2H-CoBaO₃ (No. 194) by r2SCAN -> density ρ 6.22 g/cm3, formation energy ΔE_cp relative to the most competing phases -67 meV atom⁻¹, energy of cohesion 5.11 eV atom⁻¹, density of states at the Fermi level 0.50 per eV per atom [lab value: density = 6.1 g/cm³ (BaNiO3 type)]
monoclinic AlGaLu₂O₆ (No. 14) by HSE06 -> formation energy from the elements -3.1 eV atom⁻¹
orthorhombic CuGd₃S₅ (No. 36) by PBE -> density ρ 6.15 g/cm3, formation energy ΔE_cp relative to the most competing phases 40 meV atom⁻¹, energy of cohesion 5.07 eV atom⁻¹, density of states at the Fermi level 0.03 per eV per atom
monoclinic Mg₃TeSeS (No. 9) by r2SCAN -> total magnetic moment per atom 0.0 μB per atom